First-principles data

[HSE] zinc blende Si0.5Ge0.5 (F-43m), Co_i defect, an ordered alloy, charge +1, spin 1, about Td symmetry, nucleus: Co with 4 Si at 2.45 to 2.46 Å and 6 Ge at 2.80 to 2.81 Å, part of the defect and with the most spin (remark: not checked against measurements): cobalt-59 electric quadrupole coupling constant eQV_zz/h = 0.00 MHz